{"formula": "amorphous SiO2 with 4.1 OH/nm²", "case": "reaction O-H* + MoCp2H2 → O-MoH(C5H5)2* + H2 (MoCp2H2 = bis(cyclopentadienyl)dihydridomolybdenum), 1.45 nm² supercell, gas pressure 10 Pa", "xc": "transition-state theory on rev-vdW-DF2//r2SCAN+rVV10", "remark": "not checked against measurements; one patch of a glass that a learned potential made; the reference surface relaxed to a lower form; the slab has a lower form; the surface rearranged as it relaxed", "log10 of the rate constant of desorption of the gaseous product in s⁻¹ (250 °C)": 12.6}